DFT results

crystal	symmetry	case	functional	remark	result
ruthenium aluminide	Pm-3m, No. 221	in shear on (123) along [-1-11], other stresses relaxed	r²SCAN	past the first instability in r2SCAN	lowest Christoffel eigenvalue ρv² over all propagation directions at 21% shear strain 41.2 GPa; lowest Christoffel eigenvalue ρv² over all propagation directions at 24.5% shear strain -7.0 GPa
titanium disilicide	Fddd, No. 70	C54 structure, axes b < a < c, in tension along [101], other stresses relaxed	r²SCAN	-	effective elastic modulus of the slowest sound wave at tensile strain ε = 15% 16.4 GPa
iridium	Fm-3m, No. 225	under a constant hydrostatic tension of 2 GPa, in tension along [100], other stresses relaxed, stress and strain counted from the hydrostatic state	r²SCAN	-	effective elastic modulus of the slowest sound wave at tensile strain ε = 10% 128.6 GPa
aluminum	Fm-3m, No. 225	in shear on (111) along [-1-12], other stresses relaxed	r²SCAN	past the first instability in r2SCAN	lowest Christoffel eigenvalue ρv² over all propagation directions at 17.5% shear strain 11.8 GPa; lowest Christoffel eigenvalue ρv² over all propagation directions at 21% shear strain 2.8 GPa
carbon	P63/mmc, No. 194	graphitic structure, in tension along [0001], other stresses relaxed	r2SCAN+rVV10	-	effective elastic modulus of the slowest sound wave at tensile strain ε = 12.5% -1.0 GPa
indium phosphide	F-43m, No. 216	in shear on (110) along [1-10], other stresses relaxed	r²SCAN	-	lowest Christoffel eigenvalue ρv² over all propagation directions at 42% shear strain 1.2 GPa
gallium oxide	C2/m, No. 12	β-gallia-type structure, axes b < c < a, β = 104°, in shear on (100) along [001], other stresses relaxed	r²SCAN	-	lowest Christoffel eigenvalue ρv² over all propagation directions at 21% shear strain 14.8 GPa
silicon	Fd-3m, No. 227	in uniaxial strain normal to (100), lateral lattice held	r²SCAN	-	effective elastic modulus of the slowest sound wave at tensile strain ε = 27% 13.1 GPa
molybdenum	Im-3m, No. 229	in biaxial tension in (111), equal strains in the plane, free along its normal	r²SCAN	past the first instability in r2SCAN	smallest elastic wave modulus when biaxially strained by 6% 61.2 GPa; smallest elastic wave modulus when biaxially strained by 10% 43.7 GPa; smallest elastic wave modulus when biaxially strained by 16% 25.0 GPa
rhodium	Fm-3m, No. 225	under a constant hydrostatic tension of 2 GPa, in tension along [100], other stresses relaxed, stress and strain counted from the hydrostatic state	r²SCAN	run without spin, though a magnetic state lies lower at the highest stress; past the first instability in r2SCAN	effective elastic modulus of the slowest sound wave at tensile strain ε = 12.5% 59.5 GPa; effective elastic modulus of the slowest sound wave at tensile strain ε = 15% 31.2 GPa; effective elastic modulus of the slowest sound wave at tensile strain ε = 22.5% 13.2 GPa
tantalum	Im-3m, No. 229	in tension along [111], other stresses relaxed	r²SCAN	the structure may change to another form before the highest stress	effective elastic modulus of the slowest sound wave at tensile strain ε = 20% 22.1 GPa
tungsten disilicide	I4/mmm, No. 139	C11b structure, under a constant hydrostatic pressure of 4 GPa, in tension along [001], other stresses relaxed, stress and strain counted from the hydrostatic state	r²SCAN	-	effective elastic modulus of the slowest sound wave at tensile strain ε = 5% 167.4 GPa; effective elastic modulus of the slowest sound wave at tensile strain ε = 7.5% 138.8 GPa